r2SCAN+rVV10 run on H/4H-SiC(000-1) at a coverage of one H on every surface C site, etch step (*Si)CH3 → *SiH + CH2(g) (CH2 leaving; once the site has reacted with 2 H2), 0.98 nm² cell (remark: on the hexagonally stacked one of this polytype's two terraces) finished: highest occupied level of the slab (before the step, relative to vacuum) = -4.30 eV, lowest unoccupied level of the slab (before the step, relative to vacuum) = -1.42 eV
r2SCAN+rVV10 run on amorphous SiO2 surface bearing 4.1 OH per square nanometer, etch step (*O)3SiF + HF(g) + MeOH(g) → (*O)2SiF2 + *OH + CH3OH(g) (HF breaking the Si-O back bond, with MeOH as the proton's relay), at the Si that starts bonded to F at 1.58, O at 1.60, O at 1.61 and O at 1.63 Å, whose 1.63 Å bond breaks, 1.45 nm² cell (remark: one patch of a glass that a learned potential made; one site of one small amorphous model; the reference surface relaxed to a lower form; the surface is metastable, as it has a lower form) finished: highest occupied level of the slab (before the step, relative to vacuum) = -8.31 eV, lowest unoccupied level of the slab (before the step, relative to vacuum) = -2.09 eV, highest occupied level of the slab (after the step, with any gaseous product gone, relative to vacuum) = -8.38 eV, lowest unoccupied level of the slab (after the step, with any gaseous product gone, relative to vacuum) = -2.05 eV
r2SCAN+rVV10 run on amorphous Si2N2O surface with 1.7 NH2/nm², 3.4 OH/nm² and 3.4 NH/nm², etch step (*NH)2(*O)Si(OH) + HF(g) + H2O(g) → (*NH)2(*O)SiF + H2O(g) + H2O(g) (HF replacing OH, with H2O as the proton's relay), at the Si that starts bonded to O at 1.62, O at 1.66, N at 1.70 and N at 1.73 Å, whose 1.62 Å bond breaks, 1.18 nm² cell (remark: its edge-sharing tetrahedra may be unusually reactive; one patch of a glass that a learned potential made; one site of one small amorphous model; the surface is metastable, as it has a lower form) finished: highest occupied level of the slab (after the step, with any gaseous product gone, relative to vacuum) = -5.53 eV, lowest unoccupied level of the slab (after the step, with any gaseous product gone, relative to vacuum) = -1.10 eV, change in the cell's outward dipole (after the step, with any gaseous product gone, from the surface before the step) = 0.03 e Å
r2SCAN+rVV10 run on H-terminated Si(110) (one H per surface Si atom), etch step (*Si)SiH3 → *SiH + SiH2(g) (SiH2 leaving; once the site has reacted with 2 H2), 1.25 nm² cell (remark: its k-points omit Γ, so the gap may be too wide; may include the relief of strain in an etched pit) finished: highest occupied level of the slab (after the step, with any gaseous product gone, relative to vacuum) = -5.35 eV, lowest unoccupied level of the slab (after the step, with any gaseous product gone, relative to vacuum) = -3.23 eV
r2SCAN+rVV10 run on Ge(111), with one H on each top Ge atom, etch step (*Ge)SiH2(OH) + H2O(g) → *GeH + SiH2(OH)2(g) (H2O breaking the last Si-Ge back bond), 1.25 nm² cell (remark: its k-points omit Γ, so the gap may be too wide) finished: highest occupied level of the slab (before the step, relative to vacuum) = -4.84 eV, lowest unoccupied level of the slab (before the step, relative to vacuum) = -3.36 eV, highest occupied level of the slab (after the step, with any gaseous product gone, relative to vacuum) = -4.69 eV
r2SCAN+rVV10 run on otherwise H-terminated Si(001)-(2×1), reaction Br* + H* → HBr(g) (recombinative desorption) at facing atoms of two dimer rows (Si-Br and Ge-H), 2.36 nm² cell (remark: its k-points omit Γ, so the gap may be too wide) finished: highest occupied level of the slab (before the step, relative to vacuum) = -5.48 eV, lowest unoccupied level of the slab (before the step, relative to vacuum) = -3.51 eV, highest occupied level of the slab (after the step, with any gaseous product gone, relative to vacuum) = -5.13 eV, lowest unoccupied level of the slab (after the step, with any gaseous product gone, relative to vacuum) = -4.11 eV
r2SCAN+rVV10 run on hydrogen-covered AlN(000-1), neutral As atom on N's site, H on three top atoms in four, 1.00 nm² cell (remark: includes a rearrangement of the surface; its k-points omit Γ, so the gap may be too wide) finished: highest occupied level of the slab (with As in the third atomic layer, relative to vacuum) = -3.78 eV, lowest unoccupied level of the slab (with As in the third atomic layer, relative to vacuum) = -0.76 eV, highest occupied level of the slab (with As in the fifth atomic layer, relative to vacuum) = -3.32 eV, lowest unoccupied level of the slab (with As in the fifth atomic layer, relative to vacuum) = -0.65 eV
r2SCAN+rVV10 run on Si-H/NH-terminated β-Si3N4(0001) at 6.0 and 6.0 nm⁻² respectively, etch step (*N)2(*NH)SiH + H2O(g) → (*N)(*NH)SiH(OH) + *NH (H2O breaking the Si-N back bond (to *N)), 1.50 nm² cell finished: highest occupied level of the slab (before the step, relative to vacuum) = -5.15 eV, lowest unoccupied level of the slab (before the step, relative to vacuum) = -0.63 eV, change in the cell's outward dipole (with the products adsorbed, from the surface before the step) = -0.02 e Å
r2SCAN+rVV10 run on hydroxylated α-Al2O3(0001) slab carrying 15.3 bridging OH groups per square nanometre, reaction O-H* + (O)2Zr(NEtMe)2* → (O)3Zr(NEtMe)* + HNEtMe (later ligand exchange; following O-H* + Zr(NEtMe)4 → O-Zr(NEtMe)3* + HNEtMe and then O-H* + O-Zr(NEtMe)3* → (O)2Zr(NEtMe)2* + HNEtMe; the grafted Zr is bonded to two O and one OH of the surface), 1.37 nm² cell finished: highest occupied level of the slab (after the step, with any gaseous product gone, relative to vacuum) = -4.67 eV, lowest unoccupied level of the slab (after the step, with any gaseous product gone, relative to vacuum) = -0.81 eV, change in the cell's outward dipole (after the step, with any gaseous product gone, from the surface before the step) = -0.03 e Å